interstitial H at the coincidence interface of CoAl(110) with Si-terminated 3C-SiC(111), most stable site, one solute atom per 0.90 nm², matched at 8:11 surface cells, rotated by 12.4°, SiC strained by 3.1% and -3.3% by r²SCAN (remark: an idealized interface, with no sites tried inside the SiC; the host has moments that may be an artifact; may not be fully relaxed; the interface was relaxed in a higher electronic state) => shortest H-Co distance from the solute 1.60 Å, shortest H-Al distance from the solute 2.03 Å, shortest H-Si distance from the solute 2.07 Å, Bader charge of the H solute -0.42 e, Voronoi volume of the H solute 8.0 Å³